[DFT-HSE06] Ir2ZnAl (space group Fm-3m), (110) surface, 8.5 Å film: electron work function = 4.9 eV
[TM] rhombohedral Ag2AuPt (space group R-3m), (11-20)-oriented surface, 7.0 Å film (remark: doubtful): density of states N(E) averaged over approximately E_F ± 0.2 eV = 0.371 states/eV per atom
[DFT-r2SCAN] monoclinic GeLi2RaSeTe3 (space group Cm): volume = 32 Å³/atom
[DFT-PBEsol] trigonal N3NbTaV (space group P3m1), C replacing N (next to 3 Nb and 3 Ta), 16.7% C (remark: doubtful: two programs disagree under PBEsol): index of refraction at 589 nm = 4.475, k (589 nm) = 2.096, k (193 nm) = 2.501
[DFT-r2SCAN] hexagonal Al3Hf2Ru (space group P63/mmc): calculated band gap E_g = 0.0 eV
[DFT-PBEsol] triclinic AuI7Pb2 (space group P-1), (100)-oriented surface, 4.3 Å film: E_vac − E_VBM = 5.9 eV
[r²SCAN+rVV10] monoclinic MgO10P2V2 (space group C2/m), Al replacing vanadium, 1 in 6: net spin magnetization integrated over the cell = 4 μ_B, maximum spin magnetic moment on a single atom = 0.787 μ_B
[DFT-HSE06] trigonal C3Nb4V2 (space group P31m), (10-10)-oriented surface, 18.2 Å film (remark: doubtful: it includes the strain energy of another functional's geometry): surface formation energy = 3.3 J m-2
[DFT-PBEsol] Ca2CoPt3Si4 (space group P-4m2), neutral Ca interstitial, 30-atom cell (remark: doubtful): net spin magnetization integrated over the cell = 0.390 μ_B
[optB88-vdW] rhombohedral AlCu2IrSc4 (space group R-3m): density of states N(E) averaged over approximately E_F ± 0.4 eV = 0.635 states/eV per atom
[DFT-PBEsol] cubic Cl6PdTl2 (space group Fm-3m), (110)-oriented surface, 13.7 Å film: E_vac − E_VBM = 7.1 eV
[DFT-HSE06] CaO3Sn, (110) surface slab, about 12 Å thick (on the ordered crystal's own axes), with Pb for the outermost Ca: calculated E_g^dir = 3.584 eV
[PBEsol+DMFT] monoclinic AgCrSrTe3 (space group P21/m), (010)-oriented surface, 4.2 Å film: long-time d-shell moment in the paramagnet (maximum over sites) = 3.626 μ_B, maximum short-time (τ = 0) d-shell moment = 3.822 μ_B
[DFT-r2SCAN] orthorhombic Cd3MgSe2Te2 (space group Cmm2), Au replacing Cd (site 1 of 2), 1 in 12: a-axis length = 8.804 Å, cell length b = 8.925 Å, lattice constant c = 6.341 Å, mean distance between the dopant and its 4 nearest neighbours = 2.677 Å, ΔV_atom/V_atom = -0.826 %
[vdW-DF-cx] CdI2-type S2Si, Se replacing S, 1 in 36 (remark: doubtful: it includes the strain energy of another functional's geometry): energy of substitution = 0.7 eV
[DFT-r2SCAN] In7GaAs4Sb4 (space group Pm), P substituting for As (site 4 of 4), 1 in 8: a-axis length = 7.691 Å, cell length b = 4.426 Å, lattice constant c = 14.72 Å, mean distance between the dopant and its 4 nearest neighbours = 2.593 Å, ΔV_atom/V_atom = -0.623 %
[MS-B86bl] rhombohedral F6HfMn (space group R-3): calculated max. energy gap near E_F = 3.681 eV, calculated occupied-unoccupied gap = 3.681 eV
[MACE-MPA-0 (machine-learned potential)] Hf6ZrTi2 (space group P6/mmm): Hill shear modulus = 60.53 GPa, modulus of elasticity (Hill average) = 156.3 GPa, elastic constant C11 = 215.6 GPa, elastic constant C12 = 92.77 GPa, elastic constant C13 = 75.29 GPa, elastic constant C33 = 206.1 GPa
[rMS-RPBEl] tetragonal AsAu2Pd10Sb (space group I4/mmm) (remark: doubtful: it includes the strain energy of another functional's geometry): excess enthalpy over a mechanical mixture of P4/mmm Pd5AuAs and P4/mmm Pd5AuSb = 8.915 meV/atom
[GAM] orthorhombic Al5Ge4InRh2Y6 (space group Amm2): density of states N(E) averaged over approximately E_F ± 0.4 eV = 0.356 states/eV per atom
[DFT-PBEsol] AlB2-type B2Hf (space group P6/mmm), Mn replacing Hf, 1 in 8 (remark: doubtful): degree of spin polarisation around E_F = 24.48 %
[DFT-r2SCAN] monoclinic Cu3In2O6Sc (space group C2/m): Hill shear modulus = 40.64 GPa, modulus of elasticity (Hill average) = 111.3 GPa, excess enthalpy over a mechanical mixture of R-3m CuInO2 and R-3m CuScO2 = 19.57 meV/atom, Poisson's ratio (Hill) = 0.369, polycrystalline longitudinal sound velocity = 5.818 km s⁻¹, polycrystalline transverse sound velocity = 2.647 km s⁻¹
[rVV10] monoclinic Mo3S3SeTe2 (space group Cm), 2D form, 1 layer (remark: doubtful): E_vac − E_VBM = 5.0 eV
[vdW-DF-C09] orthorhombic O4ScV (space group Cmcm), Sn replacing vanadium, 1 in 6: net spin magnetization integrated over the cell = 1 μ_B, maximum spin magnetic moment on a single atom = 0.328 μ_B